DFT results

ZrWTe8 [P422]
functional: DFT-PBEsol
remark: doubtful: it includes the strain energy of another functional's geometry
formation energy: -0.3 eV atom⁻¹

LiNaTa2O6 [R3, #146]
functional: DFT-PBEsol
density ρ: 7.156 g/cm^3
mean nearest-neighbor separation: 1.992 Å
lattice parameter a: 5.344 Å
unit-cell edge length c: 13.73 Å
average distance from the Na site to its 3 nearest neighbors: 2.287 Å

wurtzite SiGe [P63mc]
functional: GFN1-xTB (tight binding)
compression modulus: 76 GPa

Cu3Al5 [Pmm2], -2.25% uniaxial strain along [001]
functional: EAM (force field)
strain-induced change in total energy: 3.589 meV atom⁻¹
uniaxial stress (tension positive): -3.770 GPa

AgPS3 [C2/m]
functional: PET-OMat-S (machine-learned potential)
formation energy: -0.2 eV atom⁻¹

AgCo2Ni [I4/mmm, #139]
functional: DFT-PBE
density ρ: 9.355 g/cm^3
mean nearest-neighbor separation: 2.565 Å
lattice parameter a: 3.628 Å
unit-cell edge length c: 7.673 Å
average distance from the Ag site to its 12 nearest neighbors: 2.615 Å

CsRbSnF6 [P-3m1, #164], P-3m1 order with 100% unlike pairs
functional: DFT (LDA)
cell volume per atom: 17 Å³/atom

KLaZrBiO6 [F-43m]
functional: DFT-PBEsol
remark: doubtful
mean nearest-neighbor separation: 2.246 Å
average distance from the Zr site to its 6 nearest neighbors: 2.048 Å

InAlN2 [Pm, #6]
functional: DFT-PBEsol
average distance from the In site to its 6 nearest neighbors: 2.271 Å

ZrTi3N4 [Cmmm, #65], +1.6% biaxial strain in the (001) plane
functional: DFT-PBE
DOS within ~0.2 eV of EF: 0.444 states/eV per atom
strain-induced change in total energy: 8.501 meV atom⁻¹
average in-plane stress (tensile positive): 8.162 GPa

Ag2Cu2Al [Immm, #71], -1.2% biaxial strain in the (100) plane
functional: DFT-PBE
theoretical Eg: 0.0 eV

MoVTe2Se2 [P3m1], +1.5% biaxial strain in the (0001) plane
functional: DFT (LDA)
total magnetic moment per atom: 0.1 μB per atom

PtRhCu2 [C2/m, #12]
functional: SevenNet-0 (machine-learned potential)
compression modulus: 200 GPa

GeSi6C6Sn [R3m], -1% uniaxial strain along [11-20]
functional: DFT-PBE
DOS within ~0.4 eV of EF: 0.129 states/eV per atom
strain-induced change in total energy: 0.933 meV atom⁻¹
uniaxial stress (tension positive): -2.959 GPa

TaW3Se8 [Pmm2], -1.5% biaxial strain in the (010) plane
functional: PBE+D3(BJ)
cell volume per atom: 20 Å³/atom

InTaN2O [C2/m, #12]
functional: MACE-MPA-0 (machine-learned potential)
remark: without LO-TO splitting
highest phonon wavenumber at q = 0 (without LO–TO splitting): 806 cm-1